- wurtzite AlN (P63mc), Tc on Al's site, net spin 0 μB at charge 0 and 1 μB at charge -1, in a metastable form at charge -1: r²SCAN (remark: such barriers missed their lab check, and real ones can be far lower) classical capture barrier from the configuration-coordinate curves (electron capture at charge 0) 0.07 eV, Marcus capture barrier (electron capture at charge 0) 0.06 eV
- monoclinic HfO2 (P21/c), vacancy of Hf next to a vacancy of O, on the O site with 3 Hf neighbours at a mean 2.08 Å, net spin 0 μB at charge -2 and 1 μB at charge -3, in a metastable form at charge -2: DD-r²SCAN (remark: such barriers missed their lab check, and real ones can be far lower) classical capture barrier from the configuration-coordinate curves (electron capture at charge -2) 0.00 eV, Marcus capture barrier (electron capture at charge -2) 0.00 eV
- 4H-SiC, V(Si)–Mg(Si), both on k sites of Si, spin moment 0 μB in charge state 0 and 1 μB in charge state -1, metastable in charge state -1: HISS (remark: the same atoms are lower as another defect; the spin is unsure; may be a broken-symmetry spin state; from an extrapolated curve; such barriers missed their lab check, and real ones can be far lower) classical capture barrier from the configuration-coordinate curves (hole capture at charge -1) 1.43 eV
- alpha-Al2O3 (R-3c), interstitial Al, net spin 0 μB at charge -1 and 1 μB at charge -2, in a metastable form at charge -1: r²SCAN (remark: a lower electronic state was found; from an extrapolated curve; such barriers missed their lab check, and real ones can be far lower) classical capture barrier from the configuration-coordinate curves (electron capture at charge -1) 0.34 eV, Marcus capture barrier (electron capture at charge -1) 0.26 eV
- ordered Hf₀.₅Zr₀.₅O₂ (No. 7), Al(Hf), net magnetization 2 μB (q = +1), 1 μB (q = 0): HISS (remark: the same atoms are lower as another defect; the host also self-traps holes; such barriers missed their lab check, and real ones can be far lower) classical capture barrier from the configuration-coordinate curves (hole capture at charge 0) 0.02 eV, Marcus capture barrier (hole capture at charge 0) 0.02 eV
- tetragonal SrTiO₃ (No. 140), Mn(Ti), net magnetization 4 μB (q = -1), 5 μB (q = -2): HSE (remark: depends on the cell's size; may include a distortion of the host itself; such barriers missed their lab check, and real ones can be far lower) classical capture barrier from the configuration-coordinate curves (electron capture at charge -1) 0.10 eV
- Si, Cᵢ–Pt(Si), spin state with total moment 0 μB for defect charge 0 and 1 μB for defect charge -1, metastable form of the defect at charge -1: HISS (remark: the same atoms are lower as another defect; the spin is unsure; from an extrapolated curve; such barriers missed their lab check, and real ones can be far lower) classical capture barrier from the configuration-coordinate curves (electron capture at charge 0) 0.72 eV
- indium gallium zinc oxide (InGaZnO₄) (No. 10), Oᵢ–Oᵢ, no cation disorder, net spin moment 0 μB in charge state 0 and 1 μB in charge state -1, charge state 0 being a metastable configuration: r²SCAN (remark: a lower electronic state was found; it has rearranged away from the named sites; one charge is never the lowest (negative U); the pair isn't bound at some charges; one vibration describes it poorly; such barriers missed their lab check, and real ones can be far lower) classical capture barrier from the configuration-coordinate curves (electron capture at charge 0) 0.90 eV, classical capture barrier from the configuration-coordinate curves (hole capture at charge -1) 0.06 eV